Simulation summary

| Compound | System | Theory | Remark | Binding energy offset of the titanium 2p3/2 photoemission peak from the substrate's own peak [eV] |
|---|---|---|---|---|
| hydroxylated anatase TiO2(001), with 4.7 terminal OH per nm² | surface Ti atom (bonded to 5 O, and to Cl of the adsorbate; 1.6 Å below the adsorbate-free surface's top heavy atom) beside intact adsorbed SiH2Cl2, coverage 0.78 per nm² | PBEsol ΔSCF on r2SCAN+rVV10 geometries | its lab check passed, but had no case like this; the real surface's full reconstruction is left out; partly dissociated, with a bond stretched by over 18%; less sure for a transition metal in a compound | -0.07 |
| bare TiN(100) | surface Ti atom (bonded to 5 N, and to N of the adsorbate; level with the adsorbate-free surface's top heavy atom) beside the adsorbed product of the step SiH3(NSi2H6) → SiH3* + NSi2H6*, coverage 0.86 per nm² | RPBE ΔSCF on r2SCAN+rVV10 geometries | its lab check passed, but had no case like this; the program warned about the relaxation's electronic state; the product may have lower forms | 0.13 |